Simulation summary

- amorphous SiO2 with 4.1 Si-CH3 per nm², N atom (in a molecule with no bond to the surface; bonded to 2 C and Hf; one of 3 alike) of intact adsorbed HfCp(NMe2)3, coverage 0.69 per nm²: PBEsol ΔSCF on r²SCAN+rVV10 geometries (remark: its lab check passed, but had no case like this; one small patch, and a learned potential made the glass) N 1s binding energy (referenced to the vacuum level of the adsorbate-free surface, calibrated to one measured line) 402.26 eV